Simulation summary

Within HSE06, Re3SiAs6 (Fmm2, no. 42) is found to have a computed band gap E_g of 1.5 eV.

Within r²SCAN+U, MnBiNaO4 (P4/nmm, no. 129) is found to have a computed band gap E_g of 0.7 eV.

LiBe2BO3F2 (C2, no. 5) was studied in HSE06, where its computed band gap E_g equals 8.1 eV.

Sc2NiGa3 (P63/mmc) was studied in r²SCAN, where its computed band gap E_g equals 0.0 eV.

HoRhCuSi2 (P4/nmm) was studied in r²SCAN (remark: 4f levels left out), where its computed band gap E_g equals 0.0 eV.

Within HSE06, In3Na3Te2Se4 (R3m, no. 160) is found to have a computed band gap E_g of 0.7 eV.

TcOCl2F (Immm) was studied in vdW-DF3-opt2, where its computed band gap E_g equals 0.0 eV.

Within r²SCAN, Sc5Si3 (P6_3/mcm, no. 193) is found to have a computed band gap E_g of 0.0 eV. Experimentally, it has a band gap of 0 eV (metallic, no gap).

V2Ag5Se8 (P-42m, no. 111) was studied in PBEsol, where its computed band gap E_g equals 0.0 eV.

Within HSE06, SrAgSb (P63/mmc) is found to have a computed band gap E_g of 0.5 eV.

CsSbBr6 (R-3) was studied in HSE06, where its computed band gap E_g equals 2.0 eV.

Within r²SCAN, Ca2Mn2NiSi3 (P4/nmm) is found to have a computed band gap E_g of 0.0 eV.

Within PBE, CsCrP2S7 (C2) is found to have a computed band gap E_g of 1.6 eV.

Within HSE06, InNaK2P2 (Ibam, no. 72) is found to have a computed band gap E_g of 1.8 eV.

Pt3Tl2S4 (Fmmm, no. 69) was studied in HSE06, where its computed band gap E_g equals 1.3 eV.

PdK2I2Br4 (I4/mmm, no. 139) was studied in HSE06, where its computed band gap E_g equals 0.9 eV.

Within HSE06, SnKS3 (P-1, no. 2) is found to have a computed band gap E_g of 2.3 eV.

Within r²SCAN+U+rVV10, K3TiCl6 (P21/c) is found to have a computed band gap E_g of 1.8 eV.

Within r²SCAN, CsRhF7 (C2/m) is found to have a computed band gap E_g of 0.2 eV.

Ga2BaTe4 (P4/nbm, no. 125) was studied in HSE06, where its computed band gap E_g equals 1.1 eV.

Within HSEsol, TlNaSe2 (R-3m, no. 166) is found to have a computed band gap E_g of 0.8 eV.

Within r²SCAN+rVV10, CaC8O (Pmmm) is found to have a computed band gap E_g of 0.0 eV.

Within r²SCAN+rVV10, anhydrous lithium hydroxide (LiOH) (P6_3mc, no. 186) is found to have a computed band gap E_g of 4.6 eV.

Within r²SCAN, Lu2Te4O11 (C2/c, no. 15) is found to have a computed band gap E_g of 3.8 eV.